Calculated properties

- Ba2CrOsO6 (P-6m2, No. 187): r²SCAN linear response, mean field T_N^MFA (linear response) 1020 K
- KRh2As2 (I4/mmm, No. 139): r2SCAN meta-GGA enthalpy of formation -0.7 eV atom⁻¹
- Li2MnBr4 (Cmmm, No. 65): r²SCAN+rVV10 enthalpy of formation -1.5 eV atom⁻¹
- Ba2Au3P2I (R-3m, No. 166): GGA-PBE total magnetic moment per atom 0.0 μB/atom
- LiNi3Fe2O8 (R-3m): r2SCAN meta-GGA atomic volume 10 Å^3/atom
- TiTe (P6_3/mmc, No. 194): r2SCAN meta-GGA (remark: the magnetic order is undecided) total magnetic moment per atom 0.0 μB/atom
- U2C2As (C2/m, No. 12): r2SCAN meta-GGA largest site-resolved magnetic moment 1.62 μ_B, μ0M 0.00 T, absolute value of the spin polarization at EF 0.0 %, energy advantage of parallel spin alignment over the best alternative arrangement -68 meV per magnetic atom
- BeThN (Cmcm, No. 63): r2SCAN meta-GGA atomic volume 15 Å^3/atom